r2SCAN+rVV10 gives an O atom (in CHNiO2; bonded to C and Ni; one of 2 alike) of the adsorbed product of the step O-Ni(C5H5)* + HCOOH → O-Ni(O2CH)* + CpH (earlier: NiCp2 binds at O-H and loses Cp as CpH) on (101)-oriented α-cristobalite SiO$_2$ with a single-silanol surface concentration of 4.9 × 10¹⁴ cm⁻² (coverage 0.61 per nm²) (remark: the product may have lower forms) a d(O–C) of 1.25 angstrom, a d(O–Ni) of 2.02 angstrom and a vertical offset Δz from the highest non-H atom of the pre-adsorption surface of 2.4 angstrom.

r2SCAN+rVV10 predicts that an O atom (in a molecule with no bond to the surface; bonded to C and Si) of intact adsorbed SiMe3(OMe) on Ru(0001) surface with a 1/4 ML p(2×2) oxygen adlayer in hcp hollow sites (coverage 0.99 per nm²) has a d(O–C) of 1.43 angstrom, a d(O–Si) of 1.68 angstrom and a vertical offset Δz from the highest non-H atom of the pre-adsorption surface of 1.5 angstrom.

r2SCAN+rVV10 gives an O atom (in C6H5CoO; bonded to C, and to Cu of the surface) of the adsorbed product of the step CoCp(CO)2 → Co(C5H5)(CO)* + CO* on bare Cu(100) (coverage 0.99 per nm²) (remark: the product may have lower forms) a d(O–C) of 1.20 angstrom, a length of the O-Cu bond to the substrate of 2.34 angstrom and a vertical offset Δz from the highest non-H atom of the pre-adsorption surface of 2.1 angstrom.